{"formula": "Fe2CoNi", "sg": "Cm", "xc": "optPBE-vdW", "density of states N(E) averaged over approximately EF ± 0.4 eV [states/eV per atom]": 1.257, "spin polarisation of the electronic states near the Fermi level [%]": -45.67, "maximum site-projected spin moment [Bohr magnetons]": 2.474}
{"formula": "Fe3S8", "sg": "R-3", "xc": "r2SCAN meta-GGA", "density of states N(E) averaged over approximately EF ± 0.4 eV [states/eV per atom]": 0.225, "spin polarisation of the electronic states near the Fermi level [%]": -69.47, "maximum site-projected spin moment [Bohr magnetons]": 0.555}
{"formula": "Ta2NbIn2Se6", "sg": "C2", "case": "Pb_Ta defect, 1 in 6", "xc": "MS1", "density of states N(E) averaged over approximately EF ± 0.4 eV [states/eV per atom]": 0.263}
{"formula": "La8AsTe4S3", "sg": "R-3m", "case": "neutral La vacancy (next to 3 S and 3 Te), 32-atom cell", "xc": "r2SCAN meta-GGA", "density of states N(E) averaged over approximately EF ± 0.4 eV [states/eV per atom]": 0.455}